At the DFT-HSE06 level, the C<sub>B</sub>–C<sub>B</sub> pair in c-boron nitride (-1 charge state, S = 1/2, symmetry close to C1) (remark: this charge is never the stable one) shows a total boron spin population of 0.10 electrons, a total carbon spin population of 0.52 electrons and a total nitrogen spin population of 0.38 electrons.